Simulation summary

Q: What does PBEsol give for Cd3Hg2S5 (Imm2) (+0.75% biaxial strain in the (001) plane) (remark: doubtful: the gap is so narrow that the bands may be inverted)?
A: The mh* (harmonic average over directions) is 0.123 m₀.

Task: estimate the r2SCAN result for Cd5HgS3Te3 (Cm) (+1.6% biaxial strain parallel to (001), zero out-of-plane strain).
Answer: mh* (harmonic average over directions) 0.243 m₀ and half-trace of the in-plane stress tensor (compression negative) 1.597 GPa

Task: estimate the SCAN result for In4AlP2As3 (R3m).
Answer: mh* (harmonic average over directions) 0.103 m₀

Q: What does PBEsol give for Ca4N2Se (Cmcm)?
A: The mh* (harmonic average over directions) is 1.015 m₀.

Task: estimate the PBEsol result for Pb3Hg3S2Se4 (Cm).
Answer: mh* (harmonic average over directions) 0.493 m₀

Task: estimate the PBEsol result for Cs2InBiBr6 (Fm-3m).
Answer: mh* (harmonic average over directions) 0.035 m₀

Q: What does rVV10 give for C2H4N4 (P2_1/c) (at 1 GPa) (remark: doubtful)?
A: The mh* (harmonic average over directions) is 6.169 m₀.

Q: What does mBEEF give for YAlTa2O8 (I-4)?
A: The mh* (harmonic average over directions) is 1.933 m₀.